The (1 1 -2) surface of La11O26V4 in P-1 (terminated by 6 O, with 2 O beneath) was studied in DFT (r2SCAN), where its tensile surface stress τ averaged over in-plane directions equals 1.1 N/m.
Within PBE0, a pair made of a Ge substitutional on Zr and a N substitutional on O (Ge_Zr–N_O) in m-O2Zr (remark: the host may rearrange around Ge_Zr–N_O(+7); Ge_Zr–N_O(+7) may not be converged; Ge_Zr–N_O(+5) has rearranged away from the named sites) is found to have a charge-state transition level (7+/5+) referenced to the VBM of 0.77 eV.
Within hybrid DFT (HSE06), GaInSSe in P3m1 is found to have a calculated energy band gap of an isolated layer of 2.23 eV.
Within r²SCAN with HSE06 band edges, BeCd4S5 in I-4 is found to have a p-type pinning energy E_pin(p) − E_VBM of 0.02 eV and an n-type doping limit below the CBM of -0.49 eV.